According to r2SCAN, wurtzite boron nitride (+1.2% strain applied along the [1-100] axis) has a mean transverse strain of -0.107 %.

At the r2SCAN level, Cu2Ir2W3Mo in C222 shows a density of 16.80 g/cm³, a mean distance to the nearest neighbour of 2.644 Å, a lattice constant a of 5.288 Å, a lattice constant b of 8.184 Å, a lattice constant c of 5.295 Å and a mean distance from W to its 12 nearest neighbours of 2.730 Å.

At the MACE-MPA-0 (machine-learned potential) level, GaNiTa in P-6m2 shows a shear modulus (Hill average) of 78.75 GPa, a Young's modulus (Hill average) of 208.3 GPa, an elastic constant C11 of 319.1 GPa, an elastic constant C12 of 152.5 GPa, an elastic constant C13 of 147.2 GPa and an elastic constant C33 of 244.7 GPa.

According to HSE06, Sc6GaN7 in I4/mmm has a calculated band gap of 1.04 eV.

According to r2SCAN, MgZnS2 in I41/amd has a calculated smallest direct gap of 1.887 eV.

At the HSE06 level, PtRhRuV in Pmmm shows a volume of 13.5 Å³/atom.

At the PBEsol level, SnMg3S4 in P4/mmm (remark: without LO-TO splitting) shows a highest zone-center phonon frequency of 304 cm-1.

According to LDA, ScZrF6 in Fm-3m has a density of states within about 0.2 eV of the Fermi level of 0.517 states/eV per atom.

At the SCAN+rVV10 level, Al2CuIrRu2 in F222 shows a density of states within about 0.2 eV of the Fermi level of 0.710 states/eV per atom.

At the LDA level, TiSi3C4 in Amm2 (+2.25% uniaxial strain along [010], other dimensions held) shows a calculated band gap of 1.34 eV.

At the r2SCAN level, HfCu4Te4 in I-42m shows a density of 7.055 g/cm³, a mean distance to the nearest neighbour of 2.613 Å, a lattice constant a of 6.012 Å, a lattice constant c of 12.28 Å and a mean distance from the Hf site to its 10 nearest neighbours of 2.866 Å.

At the BEEF-vdW level, InNi2Au in I-4m2 shows a lowest optical phonon at the zone centre (negative if imaginary) of 107.5 cm⁻¹.

According to r2SCAN, Cu2Nb in I4/mmm (keeping the NbPt2 lattice) has a lowest optical phonon at the zone centre (negative if imaginary) of 126.0 cm⁻¹.

At the PBEsol level, VMoC in P21/m shows a volume of 11.5 Å³/atom.

According to r²SCAN+D3(BJ), 4H-tin(IV) sulfide has a volume of 23.0 Å³/atom.

At the r2SCAN level, SnCuLu in P63/mmc shows a volume of 20.5 Å³/atom.

At the PET-OMat-S (machine-learned potential) level, AgIr2ScB2 in Cmmm shows a bulk modulus of 177 GPa.

According to r²SCAN+SOC, La3Cs3S3Te2Se in Cm (remark: doubtful) has a mean electron effective mass of 0.60 m_e.

At the SCAN+rVV10 level, Al2B in P63/mmc (keeping the Al2C lattice) shows a density of states within about 0.2 eV of the Fermi level of 0.287 states/eV per atom.

According to MACE-MPA-0 (machine-learned potential), Nb3Pt4 in I4/mmm (remark: without LO-TO splitting) has a highest zone-center phonon frequency of 171 cm-1.

According to SevenNet-l3i5 (machine-learned potential), Al3Co4W in I4/mmm (remark: without LO-TO splitting) has a highest zone-center phonon frequency of 282 cm-1.

According to vdW-DF2, AgYTe2 in P212121 has a calculated smallest direct gap of 0.864 eV.

At the r²SCAN+D3(BJ) level, MoSnS3Te in P3m1 (remark: without LO-TO splitting) shows a highest zone-center phonon frequency of 441 cm-1.

According to WC, Pb3S2Se in C2/c (remark: doubtful) has a mean electron effective mass of 0.12 m_e.

At the r2SCAN level, β-cristobalite-type germanium oxide in I-42d (+1.2% strain applied along the [001] axis) shows an energy relative to the unstrained cell of 0.221 meV/atom and a uniaxial stress, positive in tension of 0.379 GPa.

According to r2SCAN, MgCdSSe in P3m1 (-1.5% biaxial strain in the (0001) plane) has a calculated smallest direct gap of 1.899 eV.

According to HSE06, HfTi5In2 in Cmmm (remark: doubtful: the average over energy may be far from the value at the Fermi level itself, and can even change the other way) has a density of states within about 0.4 eV of the Fermi level of 0.650 states/eV per atom.

When unstrained Ga0.2In0.8Sb (alloy, F-43m) is measured, the band gap is 0.23 eV (polycrystal, 300 K, electrical and optical). According to r2SCAN, In4GaSb5 in Imm2 (-2.4% biaxial strain in the (001) plane) (remark: doubtful: the gap is so narrow that the bands may be crossed or inverted) has a calculated band gap of 0.07 eV.

At the HISS level, K3La3S3Te2Se in Cm shows a volume of 32.8 Å³/atom.

At the r2SCAN level, InWTi2 in P4/mmm (+2% strain applied along the [110] axis) shows a volume of 17.5 Å³/atom.

According to PBEsol, MgLaAgSi2 in I-4m2 has an elastic constant C33 of 128.7 GPa, an elastic constant C44 of 47.98 GPa, a Drude plasma energy (along c) of 4.045 eV, a resistivity times mean free path, ρλ (mean over directions) of 17.72 10⁻¹⁶ Ω m², a resistivity times mean free path, ρλ (in the basal plane) of 22.18 10⁻¹⁶ Ω m² and a resistivity times mean free path, ρλ (along c) of 12.64 10⁻¹⁶ Ω m².

According to r2SCAN, BiPb2K4Sb3 in Cm has a mean distance from Sb to its 2 nearest neighbours of 2.935 Å and a mean distance from Bi to its 2 nearest neighbours of 3.007 Å.